Simulation summary

Task: estimate the vdW-DF-C09 result for the (11-20) surface of Nb2CN (space group P3m1) (9.9 Å film).
Answer: electronic DOS in a window of about ±0.2 eV centered on the Fermi energy 0.575 states/eV per atom